Calculated properties

Crystal & System & Theory & Result \\
\hline
second transition state in the aqueous cleavage of the Ga-N bond of Ga(OH)F(H2O)-NHGa(OH)2(H2O) (a cluster model of GaN) by H2O2 (keeping its O-O bond) & 3 further explicit waters, etchant at 1 mol/L, a path on which the metal first binds the new group; at this point: Ga-N breaks & ωB97M-V/SMD//B3LYP-D4 & Wiberg bond index of the Ga–N bond to the leaving group 0.10; IAO net charge q(Ga) of the central atom 1.37 e; q$_{IAO}$(leaving N) -0.99 e \\
the second transition state in the aqueous cleavage of the Ga-N bond of GaCl2(H2O)-NH2 (a cluster model of GaN) by HCl & 3 further explicit waters, etchant at 1 mol/L, its parts already together, a path on which the metal first binds the new group; at this point: Ga-N breaks and H transfer & ωB97M-V/SMD//B3LYP-D4 & Wiberg bond index of the Ga–N bond to the leaving group 0.15 \\
transition state in the aqueous cleavage of Ga-N in the GaF$_{2}$(H$_{2}$O)-NHGa(OH)$_{2}$(H$_{2}$O) model cluster of GaN by the OH⁻ ion & 3 further explicit waters, etchant at 1 mol/L, hydrolysis; at this point: Ga-N breaks & ωB97M-V/SMD//B3LYP-D4 & Wiberg bond index of the Ga–N bond to the leaving group 0.11; IAO net charge q(Ga) of the central atom 1.41 e; q$_{IAO}$(leaving N) -0.99 e \\